First-principles data

- reactant complex of the gas-phase abstraction Al(CH3CH(CH3)O)(CH3)2 + CF3 → Al(CH3CH(CH3)O)(CH2)(CH3) + CHF3, doublet state: ωB97X-D3(BJ) S_rel (298 K, 1 bar, separated reactants as zero) -160.0 J/(mol K), Al–C bond length (additional bond between the reactants) 2.60 Å, MBO(Al–C) for the additional bond between reactants 1 and 2 0.17, q_Hirshfeld (first reactant fragment) -0.14 e, excess of spin-up over spin-down electrons on the first reactant's atoms 0.16
- hydrogen impurity at the CSL Σ5 (310)[001] symmetric tilt boundary in fcc gold, 0.54 nm² per solute atom: r²SCAN (remark: only its sign was checked against measurements) Rice-Wang change in work of separation per solute atom, solute at its most stable site on either fracture surface (negative if embrittling) -0.54 eV, solute-induced change in work of separation, with the solute at its most stable site on either fracture surface -0.16 J m⁻²
- BeTe (F-43m), in shear on (111) along [11-2], other stresses relaxed: r²SCAN normal strain ε_n across the shear plane at γ = 21% 0.5 %, normal strain ε_n across the shear plane at γ = 24.5% 0.5 %, normal strain ε_n across the shear plane at γ = 28% 0.5 %, normal strain ε_n across the shear plane at γ = 31.5% 0.4 %, normal strain ε_n across the shear plane at γ = 35% 0.3 %, normal strain ε_n across the shear plane at γ = 38.5% 0.2 %
- rutile SnO2 (P42/mnm), Hg on Sn's site, charge 0, spin 1, about D2h symmetry, nucleus: O with 2 Sn at 2.04 Å and 1 Hg at 2.13 Å, 2.13 Å from the atom with the most spin, mean of 2 alike: HSE06 ¹⁷O HFC principal value A_ii (lowest in magnitude) -18.4 MHz, ¹⁷O principal hyperfine coupling constant (middle by magnitude) -19.2 MHz, largest-magnitude principal value of the ¹⁷O hyperfine tensor -71.6 MHz, core contribution to the ¹⁷O Fermi contact term 14.6 MHz
- monoclinic ZrO2 (P21/c), C on O's site next to Sr on Zr's site, charge +1, spin 1/2, on the O site with 3 Zr at a mean 2.09 Å, about C1 symmetry, nucleus: Zr with 6 O at 2.00 to 2.30 Å and 1 C at 2.43 Å, 2.43 Å from the atom with the most spin: HSE06 (remark: this charge is never the stable one; the isotropic part is numerically unsure by about 3 MHz; the isotropic part lacks core polarization) A(⁹¹Zr) principal value (smallest in magnitude) -20.1 MHz, intermediate-magnitude principal value of the ⁹¹Zr hyperfine tensor -20.7 MHz, largest-magnitude principal value of the ⁹¹Zr hyperfine tensor -37.4 MHz
- a-InGaZnO (In:Ga:Zn = 3:2:1), O atom (neighbours Zn at 2.00 Å (which has 4 O), In at 2.08 Å (5 O), In at 2.23 Å (6 O), In at 2.27 Å (6 O)), defect-free, melt-quenched sample 7: LAK ΔSCF on r2SCAN geometries (remark: not checked against measurements; a learned potential made the glass) ΔE_B(O 1s) with respect to the pristine-film O average 0.16 eV
- amorphous In-Ga-O with In:Ga = 1:5, O atom (bonded to 3 In and 1 Ga at 1.89 to 2.33 Å), defect-free, melt-quenched sample 7: HSE06 on r2SCAN geometries (remark: such values missed their lab check; a learned potential made the glass) ¹⁷O quadrupole coupling C_Q (eQV_zz/h) -2.20 MHz
- stibnite antimony trisulfide, bismuth incorporated on the sulfur sublattice, 4c Wyckoff site, 3 Sb neighbors, mean distance 2.75 Å: DD-RSH-CAM (remark: a charge may not be stable; a further charge may be stable; this method missed its lab check) highest stable charge state 7 e
- the gas-phase protolysis SiCl(CH3)3 + PH3 → CH3SiCl(CH3)PH2 + CH4: r2SCAN-D4//ωB97X-D3(BJ) Δ_rH(298 K) -19.1 kJ mol⁻¹
- bare θ-TaN(0001), ending in Ta, ordered monolayer of the phosphonic acid C4H11O3P (R-PO(OH)2 → RPO3H* + ½ H2, R = butyl), 4.48 molecules/nm², 1 per cell: BEEF-vdW on rev-vdW-DF2 geometries (remark: this kind of calculation missed its lab check; such changes were mostly too negative; its size may be too small, as electrons may leak into the layer) work function shift relative to the uncoated surface -3.39 eV
- interfacial diffusion of N at the Rh(111)/TaN(0001) coincidence interface with Ta-terminated WC-type TaN, coincidence-site match of 16:13 surface cells, θ = 13.9°, TaN strain 1.5%, 1.5%: PBEsol (remark: the same calculation in r2SCAN missed its lab check; an idealized interface) E_seg relative to the most stable bulk Rh site (negative = bound) -2.10 eV
- adsorbed CH3CH2OH on Ru(0001) with preadsorbed Cl at 5.9 atoms/nm², 1.02 nm² surface supercell: rev-vdW-DF2 (remark: this method missed its lab check on clean surfaces) surface binding energy of the adsorbate, E_b (negative if bound) -0.98 eV, adsorption energy difference from the bare surface (positive if weaker) -0.14 eV
- silicon dangling bond with two Si neighbors and one O neighbor, near the interface between Si(001) and HfO2, 0.4 Å into the Si from interface 1, the upper (001) face of Si against HfO2, total charge 0, reaction: Si-F + H2O → Si-OH + HF: r2SCAN+rVV10 (remark: one path at one site in one model; an end point may not be fully relaxed; more than one step, with one saddle converged; not checked against measurements) forward activation energy 0.69 eV, reverse reaction barrier 0.05 eV
- o-phase Hf0.5Zr0.5O2 MIM stack (TiN(111) electrodes, O excess of 5.6 atoms nm⁻²), Ti atom (bonded to 3 N at 2.00 to 2.18 Å, 3 O at 2.17 to 2.66 Å and 1 F at 2.41 Å; bonded to the added F; in the electrode's outer plane that the polarization points towards) at interstitial F (1.6 Å into the electrode from the electrode's outer plane that the polarization points towards) in a stack: LAK ΔSCF on r2SCAN geometries (remark: atoms' shifts narrowly missed their lab check; one small model of the interface; the oxide has a head-to-head domain wall; includes a wider rearrangement of the stack; atoms move off their sites; the defect has rebonded away from its first site) Ti 2p core-level shift relative to the same atom in the defect-free structure 0.12 eV
- rhodium aluminide (RhAl) (No. 221), under uniaxial tension along [110], all other stress components relaxed: RPBE (remark: not checked against measurements; in r2SCAN an instability sets in before the peak) engineering tensile strain at peak stress 22.5 %
- amorphous In-Ga-O with In:Ga = 2:1, H atom (of a hydroxyl; nearest O at 0.978 and 2.09 Å; its O has In at 2.11 Å (which has 5 O), Ga at 2.18 Å (5 O), In at 2.29 Å (5 O)) at interstitial H (charge -1; as a hydroxyl; nearest metals Ga at 2.5 Å, In at 2.6 Å, In at 2.7 Å, Ga at 2.8 Å and In at 3.5 Å): HSE06 on r2SCAN geometries (remark: such values missed their lab check, which had only other elements; a learned potential made the glass; it may ionize in a larger cell; metals trap two of the electrons, and in HSE06 such forms are almost never as stable as charge +1) ²H QCC (C_Q) 0.258 MHz, quadrupolar asymmetry 0.05